compound & space group & system & theory & remark & result \\
\hline
CuAu-type copper indium disulfide & - & +1% uniaxial deformation along [100] & r²SCAN & - & energy relative to the unstrained cell 0.545 meV/atom; uniaxial stress, positive in tension 0.822 GPa \\
BiSb$_3$Sn$_2$Te$_8$ & Cm, #8 & (100)-plane biaxial strain: -1.5% & rev-vdW-DF2 & - & energy relative to the unstrained cell 3.108 meV/atom; mean in-plane stress, positive in tension -1.014 GPa \\
zinc blende GeSi & F$\bar{4}$3m, #216 & (001)-plane biaxial strain: -0.5% & r²SCAN & - & energy relative to the unstrained cell 0.553 meV/atom; mean in-plane stress, positive in tension -0.840 GPa \\
GaN$_3$Sc$_2$ & P$\bar{3}$m1, #164 & -2.4% uniaxial deformation along [11$\bar{2}$0] & DFT-LDA & - & energy relative to the unstrained cell 6.979 meV/atom; uniaxial stress, positive in tension -9.264 GPa \\
Cr$_4$CuO$_8$Zn & I$\bar{4}$m2, #119 & (100)-plane biaxial strain: +2.4% & MACE-MPA-0 (machine-learned potential) & doubtful & energy relative to the unstrained cell 9.175 meV/atom; mean in-plane stress, positive in tension 5.786 GPa \\
CaCu5-type Cu$_5$Y & - & (0001)-plane biaxial strain: -1.5% & GGA-PBEsol & - & energy relative to the unstrained cell 4.494 meV/atom; mean in-plane stress, positive in tension -3.042 GPa \\
YPbPS & P4/mmm & -4.5% biaxial strain in the (001) plane, other dimensions held & r2SCAN+rVV10 & - & energy relative to the unstrained cell 79.34 meV/atom; mean in-plane stress, positive in tension -13.01 GPa \\
Bi$_8$Te$_9$ & R$\bar{3}$m, #166 & (0001)-plane biaxial strain: +2.25% & PBE+D4 & - & energy relative to the unstrained cell 7.086 meV/atom; mean in-plane stress, positive in tension 1.436 GPa \\
FeLi$_2$P$_2$S$_6$ & P312, #149 & (0001)-plane biaxial strain: +0.5% & MACE-MPA-0 (machine-learned potential) & - & energy relative to the unstrained cell 0.296 meV/atom; mean in-plane stress, positive in tension 0.500 GPa \\
Mo$_2$N$_5$W$_3$ & Amm2, #38 & (100)-plane biaxial strain: +0.8% & GGA-PBEsol & doubtful & energy relative to the unstrained cell 2.452 meV/atom \\
Al$_3$Ni$_2$ & R$\bar{3}$m, #166 & +3% (11$\bar{2}$0) biaxial strain, out-of-plane dimension fixed & SevenNet-l3i5 (machine-learned potential) & - & energy relative to the unstrained cell 19.84 meV/atom; mean in-plane stress, positive in tension 6.870 GPa \\
As$_3$Sn$_4$ & R$\bar{3}$m, #166 & +3.6% axial strain along [1$\bar{1}$00] at fixed cross-section & PET-MAD-S 1.6 (machine-learned potential) & - & energy relative to the unstrained cell 8.870 meV/atom; uniaxial stress, positive in tension 3.076 GPa \\
GeMgO$_4$Sn$_2$ & - & two-dimensional (2D) nanosheet, uniaxial Δa/a$_0$ = +1.6%, with a the shortest lattice vector & PET-OMAD-S (machine-learned potential) & - & energy relative to the unstrained cell 0.877 meV/atom; uniaxial stress, positive in tension 0.500 N/m \\
Mg$_2$O$_8$Ti$_3$ & P6$_3$mc, #186 & +1.5% uniaxial deformation along [0001] & GGA-PBEsol & - & energy relative to the unstrained cell 1.038 meV/atom; uniaxial stress, positive in tension 2.120 GPa \\
Ba$_2$O$_6$SnTi & P4/mmm, #123 & +1% uniaxial deformation along [001] & GGA-PBEsol & - & energy relative to the unstrained cell 0.887 meV/atom; uniaxial stress, positive in tension 2.339 GPa \\
ZnGaAlO4 & Imma & +1.2% biaxial strain in the (001) plane & SevenNet-l3i5 (machine-learned potential) & - & energy relative to the unstrained cell 1.993 meV/atom; mean in-plane stress, positive in tension 2.566 GPa \\
cadmium(II) telluride (CdTe) & - & +2.4% (001) biaxial strain, out-of-plane dimension fixed & GGA-PBE & - & energy relative to the unstrained cell 8.424 meV/atom; mean in-plane stress, positive in tension 1.640 GPa \\
HfO$_8$Ti$_2$Zr & C222, #21 & -3% uniaxial deformation along [010] & GGA-PBE & - & energy relative to the unstrained cell 4.837 meV/atom; uniaxial stress, positive in tension -3.813 GPa \\
GePd$_3$Pt$_3$Si$_2$ & Amm2, #38 & (001)-plane biaxial strain: +1.2% & PET-OMat-S (machine-learned potential) & - & energy relative to the unstrained cell 1.226 meV/atom; mean in-plane stress, positive in tension 1.029 GPa \\
NbRu$_3$Ta$_2$ & P4/mmm, #123 & shear strain of +1.5% between the [100] and [001] directions & PET-MAD-S 1.6 (machine-learned potential) & - & energy relative to the unstrained cell 0.477 meV/atom; shear stress 0.627 GPa \\
Li$_2$O$_6$SbTa & R3, #146 & (0001)-plane biaxial strain: -0.5% & DFT-LDA & - & energy relative to the unstrained cell 0.541 meV/atom; mean in-plane stress, positive in tension -1.305 GPa \\
AlAsIn$_2$Sb$_2$ & Imm2, #44 & (100)-plane biaxial strain: +2.4% & r²SCAN & - & energy relative to the unstrained cell 11.38 meV/atom; mean in-plane stress, positive in tension 2.391 GPa \\
Al3AsSb2 & P3m1 & -1.5% biaxial strain in the (11-20) plane & GGA-PBE & - & energy relative to the unstrained cell 4.600 meV/atom; mean in-plane stress, positive in tension -1.749 GPa \\
Au$_4$In$_3$Sn & Pmm2, #25 & -3.6% uniaxial deformation along [001] & GGA-PBE & doubtful & energy relative to the unstrained cell 4.578 meV/atom \\